r2SCAN predicts that PtRuO4 in Cmmm has a Pugh's ductility index (B/G) of 2.72, a longitudinal wave velocity of 6.50 km s⁻¹, a transverse sound velocity of 3.23 km s⁻¹, a Debye velocity of 3.63 km s⁻¹, a ΘD of 489 K and a κL,min of 1.5 W/(m·K).
r2SCAN gives K-phase YSiO2N in C2/c a Pugh's ductility index (B/G) of 1.82, a longitudinal wave velocity of 7.22 km s⁻¹, a transverse sound velocity of 4.07 km s⁻¹, a Debye velocity of 4.52 km s⁻¹, a ΘD of 573 K and a κL,min of 1.5 W/(m·K).
r2SCAN predicts that monoclinic K2Pt(CN)4Cl2 in P2_1/c has a Pugh's ductility index (B/G) of 1.91, a longitudinal wave velocity of 2.91 km s⁻¹, a transverse sound velocity of 1.62 km s⁻¹, a Debye velocity of 1.80 km s⁻¹, a ΘD of 197 K and a κL,min of 0.46 W/(m·K).
r2SCAN predicts that TlInS2-III has a Pugh's ductility index (B/G) of 2.12, a longitudinal wave velocity of 3.63 km s⁻¹, a transverse sound velocity of 1.95 km s⁻¹, a Debye velocity of 2.18 km s⁻¹, a ΘD of 225 K and a κL,min of 0.50 W/(m·K).
r2SCAN gives orthorhombic ordered ScGa2.5Al0.5 in Pbam (remark: metallic, and in good metals electrons carry most of the heat) a Pugh's ductility index (B/G) of 1.66, a longitudinal wave velocity of 5.16 km s⁻¹, a transverse sound velocity of 2.98 km s⁻¹, a Debye velocity of 3.31 km s⁻¹, a ΘD of 384 K and a κL,min of 0.94 W/(m·K).
r2SCAN predicts that orthorhombic perovskite NdScO3 has a Pugh's ductility index (B/G) of 1.97, a longitudinal wave velocity of 6.93 km s⁻¹, a transverse sound velocity of 3.81 km s⁻¹, a Debye velocity of 4.25 km s⁻¹, a ΘD of 539 K and a κL,min of 1.5 W/(m·K).
r2SCAN+rVV10 predicts that triclinic C16H28N2O4 in P-1 has a Pugh's ductility index (B/G) of 2.39, a longitudinal wave velocity of 3.84 km s⁻¹, a transverse sound velocity of 1.99 km s⁻¹, a Debye velocity of 2.23 km s⁻¹, a ΘD of 332 K and a κL,min of 1.1 W/(m·K).
r2SCAN predicts that VPd6Cu in P4/mmm (remark: metallic, and in good metals electrons carry most of the heat) has a Pugh's ductility index (B/G) of 2.81, a longitudinal wave velocity of 4.96 km s⁻¹, a transverse sound velocity of 2.44 km s⁻¹, a Debye velocity of 2.74 km s⁻¹, a ΘD of 336 K and a κL,min of 0.93 W/(m·K).
r2SCAN+rVV10 gives orthorhombic SrCaZnSb2 in Cmc2_1 a Pugh's ductility index (B/G) of 1.52, a longitudinal wave velocity of 3.99 km s⁻¹, a transverse sound velocity of 2.37 km s⁻¹, a Debye velocity of 2.62 km s⁻¹, a ΘD of 253 K and a κL,min of 0.51 W/(m·K).
r2SCAN predicts that Ti6CoSn2 in P-62m (remark: metallic, and in good metals electrons carry most of the heat) has a Pugh's ductility index (B/G) of 1.85, a longitudinal wave velocity of 5.75 km s⁻¹, a transverse sound velocity of 3.22 km s⁻¹, a Debye velocity of 3.59 km s⁻¹, a ΘD of 411 K and a κL,min of 1.0 W/(m·K).
r2SCAN+rVV10 gives PdGa2I8 in C2/m a Pugh's ductility index (B/G) of 1.74, a longitudinal wave velocity of 1.95 km s⁻¹, a transverse sound velocity of 1.11 km s⁻¹, a Debye velocity of 1.23 km s⁻¹, a ΘD of 108 K and a κL,min of 0.20 W/(m·K).
r2SCAN+rVV10 gives monoclinic NiGeS3 in C2/m a Pugh's ductility index (B/G) of 1.80, a longitudinal wave velocity of 3.71 km s⁻¹, a transverse sound velocity of 2.10 km s⁻¹, a Debye velocity of 2.33 km s⁻¹, a ΘD of 255 K and a κL,min of 0.59 W/(m·K).